First-principles data

ordered In0.5Al0.5N (R3m, No. 160), +0.8% biaxial strain in the (0001) plane
functional: GGA-PBE
calculated band-gap energy: 0.87 eV
measured: In0.5Al0.5N (alloy, wurtzite, P63mc): optical gap 2.56 eV (film, sputtered on sapphire, degenerate n-type 10^20-10^21 cm-3, Burstein-Moss shifted)

ordered Hf0.5Ti0.5C (I41/amd, No. 141)
functional: GGA-PBEsol
calculated band-gap energy: 0.00 eV

cassiterite (SnO2), +0.75% biaxial strain in the (001) plane
functional: mBJ
calculated band-gap energy: 2.80 eV
measured: unstrained SnO2 (P42/mnm): band gap 3.6 eV (0 K)

GaBP2 (P-4m2, No. 115)
functional: AM05
calculated band-gap energy: 0.25 eV

CaNi2 (Fd-3m), on the lattice of CaPd2
functional: GGA-PBE
calculated band-gap energy: 0.00 eV

rock-salt MgSe, at 6 GPa
functional: HSE06
calculated band-gap energy: 2.84 eV
measured: MgSe (zincblende, F-43m) at ambient pressure: band gap 4.0 eV

LiScAl6 (Fm-3m, No. 225)
functional: GGA-PBE
calculated band-gap energy: 0.00 eV

ordered AlSb0.5As0.5 (P-4m2, No. 115)
functional: LDA
calculated band-gap energy: 0.81 eV

wurtzite ZnO, -1.5% biaxial strain in the (0001) plane
functional: HSE06@PBE
calculated band-gap energy: 2.57 eV
measured: unstrained ZnO (P63mc): band gap 3.44 eV (0 K)

BeZnSeTe (P3m1, No. 156)
functional: GGA-PBE
calculated band-gap energy: 1.43 eV

ordered AlP0.5As0.5 (P-4m2, No. 115)
functional: GGA-PBEsol
calculated band-gap energy: 1.11 eV

BGa2AlN4 (P-42m, No. 111)
functional: GGA-PBEsol
calculated band-gap energy: 2.90 eV

Li4H3I (Pm-3m, No. 221)
functional: GGA-PBEsol
calculated band-gap energy: 3.41 eV

TiRhNiAl (P4mm, No. 99)
functional: r²SCAN
calculated band-gap energy: 0.00 eV

zinc-blende GaAs (F-43m)
functional: GGA-PBEsol
calculated band-gap energy: 0.41 eV
measured: band gap 1.43 eV (zincblende)

WNbGeSi3 (P4mm, No. 99)
functional: revPBE
calculated band-gap energy: 0.00 eV